Ni₂Cu₃ (space group Immm, orthorhombic) was studied in MACE-MPA-0 (machine-learned potential) (remark: without LO-TO splitting), where its highest phonon wavenumber at q = 0 (without LO–TO splitting) equals 237 cm-1.
ordered GaAs₀.₈Sb₀.₂ (space group Imm2, orthorhombic) was studied in PET-OMat-S (machine-learned potential) (remark: without LO-TO splitting), where its highest phonon wavenumber at q = 0 (without LO–TO splitting) equals 249 cm-1.
ZrTiN (space group Cmmm) was studied in PBEsol (remark: without LO-TO splitting), where its highest phonon wavenumber at q = 0 (without LO–TO splitting) equals 595 cm-1.
Within PET-OMAD-S (machine-learned potential), PdAuCuSn₂ (space group P3m1, trigonal) (remark: without LO-TO splitting) is found to have a highest phonon wavenumber at q = 0 (without LO–TO splitting) of 214 cm-1.
ordered Cd₀.₅Hg₀.₅Cl₂ (space group C2/m, monoclinic) was studied in PET-OMat-S+D3(BJ) (machine-learned potential) (remark: without LO-TO splitting), where its highest phonon wavenumber at q = 0 (without LO–TO splitting) equals 220 cm-1.
Within EAM (force field), AgCu₆ (space group C2/m, monoclinic) (remark: without LO-TO splitting) is found to have a highest phonon wavenumber at q = 0 (without LO–TO splitting) of 229 cm-1.
Li2ZnGeO4 (space group C2/m) was studied in PBEsol (remark: without LO-TO splitting), where its highest phonon wavenumber at q = 0 (without LO–TO splitting) equals 598 cm-1.
ordered InP₀.₈As₀.₂ (space group R3m, rhombohedral) was studied in PET-OMat-S (machine-learned potential) (remark: without LO-TO splitting), where its highest phonon wavenumber at q = 0 (without LO–TO splitting) equals 314 cm-1.
Al₄As₃F₃ (space group Cm, monoclinic) was studied in PET-MAD-S 1.6 (machine-learned potential) (remark: without LO-TO splitting), where its highest phonon wavenumber at q = 0 (without LO–TO splitting) equals 688 cm-1.
Zr₂O₂STe (space group P2₁, monoclinic) was studied in MACE-MPA-0 (machine-learned potential) (remark: without LO-TO splitting), where its highest phonon wavenumber at q = 0 (without LO–TO splitting) equals 475 cm-1.
ScInGaN₃ (space group P3m1, trigonal) was studied in PET-OMat-S (machine-learned potential) (remark: without LO-TO splitting), where its highest phonon wavenumber at q = 0 (without LO–TO splitting) equals 597 cm-1.
Within MACE-MPA-0+D3(BJ) (machine-learned potential), PbMnCl₂I₂ (space group P2/m, monoclinic) (remark: without LO-TO splitting) is found to have a highest phonon wavenumber at q = 0 (without LO–TO splitting) of 199 cm-1.
ordered Cd₀.₈Hg₀.₂Te (space group Imm2, orthorhombic) was studied in MACE-MPA-0+D3(BJ) (machine-learned potential) (remark: without LO-TO splitting), where its highest phonon wavenumber at q = 0 (without LO–TO splitting) equals 152 cm-1.
Na₂ZnGeO₄ (space group C2/m, monoclinic) was studied in SevenNet-l3i5 (machine-learned potential) (remark: without LO-TO splitting), where its highest phonon wavenumber at q = 0 (without LO–TO splitting) equals 570 cm-1.
HfTiSi4 (space group Amm2) was studied in PET-MAD-S 1.6 (machine-learned potential) (remark: without LO-TO splitting), where its highest phonon wavenumber at q = 0 (without LO–TO splitting) equals 459 cm-1.
Ni2GeSi (space group P21) was studied in SevenNet-0 (machine-learned potential) (remark: without LO-TO splitting), where its highest phonon wavenumber at q = 0 (without LO–TO splitting) equals 347 cm-1.